optB88-vdW predicts that hafnium zirconium tantalum silicide (HfZrTa2Si2) in Cm has a density of electronic states g(E) within roughly 0.2 eV on either side of the Fermi level of 0.540 states/eV per atom. DFT-PBEsol gives Fr5CuO2Te in P4/mmm (-2% equibiaxial strain in (110)) a strain energy per atom of 3.244 meV per atom and an average in-plane normal stress (+ tensile, − compressive) of -0.696 GPa.